* Mg2ZrRh4Sn (P4/mmm): r2SCAN meta-GGA partial DOS of Zr 4d states at EF per eV and Zr atom 0.26, partial DOS of Rh 4d states at EF per eV and Rh atom 0.28, partial DOS of Sn 5s states at EF per eV and Sn atom 0.023, partial DOS of Sn 5p states at EF per eV and Sn atom 0.28